Calculated properties

At the MACE-MPA-0 (machine-learned potential) level, Li3Co2NbO6 (C2/m) shows a bulk modulus B of 108 GPa.
According to PET-OMat-S (machine-learned potential), CdNiSeTe (Cm) has a bulk modulus B of 51 GPa.
According to AM05, cubic Ti₂Ni (Fm3̄m, #225) has a bulk modulus B of 137 GPa.
At the SevenNet-0 (machine-learned potential) level, orthorhombic GaSc₄N₅ (Immm, #71) shows a bulk modulus B of 206 GPa.
According to PET-OMAD-S (machine-learned potential), orthorhombic In₄YN₅ (Immm, #71) has a bulk modulus B of 159 GPa.
At the rev-vdW-DF2 level, hexagonal GaAs (P6₃/mmc, #194) (at 1.5 GPa) shows a bulk modulus B of 32 GPa. In the lab, GaAs (cubic, F-43m) at ambient pressure shows a bulk modulus of 75 GPa.
According to SevenNet-l3i5 (machine-learned potential), tetragonal PdCoMn₂ (P4/mmm, #123) has a bulk modulus B of 163 GPa.
At the PET-OMAD-S (machine-learned potential) level, monoclinic PdPt₃Si₄ (Pm, #6) shows a bulk modulus B of 179 GPa.
According to GFN1-xTB (tight binding), trigonal PbSi₃Ge₄ (P3m1, #156) has a bulk modulus B of 60 GPa.
At the rVV10 level, tetragonal ZrSe₂ (I4₁/amd, #141) shows a bulk modulus B of 45 GPa.
According to LDA, monoclinic Pb₂SiC (Cm, #8) has a bulk modulus B of 71 GPa.
At the LDA level, trigonal Zn₂Cl₃Br (P3m1, #156) shows a bulk modulus B of 35 GPa.
According to PET-MAD-S 1.6+D3(BJ) (machine-learned potential), trigonal AlGaP₂ (P3m1, #156) has a bulk modulus B of 83 GPa.
According to PET-OMat-S (machine-learned potential), YAl3O6 (R3) has a bulk modulus B of 183 GPa.
According to PET-OMat-S (machine-learned potential), trigonal Al₃PAsSb (P3m1, #156) has a bulk modulus B of 62 GPa.
At the PET-OMat-S (machine-learned potential) level, cubic Co₂Ta (Fd3̄m, #227) shows a bulk modulus B of 213 GPa.
According to CHGNet 0.3.0 (machine-learned potential), chalcopyrite SnZnP₂ (I4̄2d, #122) has a bulk modulus B of 61 GPa. As measured, it has a bulk modulus of 69.4 GPa (chalcopyrite, 298 K).
According to GGA-PBE, trigonal B₂NP (P3m1, #156) has a bulk modulus B of 214 GPa.
At the MACE-MPA-0 (machine-learned potential) level, trigonal NbTaN₂ (P3m1, #156) shows a bulk modulus B of 227 GPa.
At the PET-OMAD-S (machine-learned potential) level, Ga7AlSb8 (P3m1) shows a bulk modulus B of 48 GPa.
According to PET-OMat-S (machine-learned potential), rhombohedral BeCdSSe (R3m, #160) has a bulk modulus B of 57 GPa.
At the modified Tersoff (force field) level, hexagonal diamond Si (P6₃/mmc, #194) shows a bulk modulus B of 101 GPa. Experimentally, Si (diamond, Fd-3m) has a bulk modulus of 98 GPa.
At the PET-OMAD-S (machine-learned potential) level, BeMg3S3Se (R3m) shows a bulk modulus B of 58 GPa.
At the GGA-PBE level, cubic CoPtSi (F4̄3m, #216) shows a bulk modulus B of 200 GPa.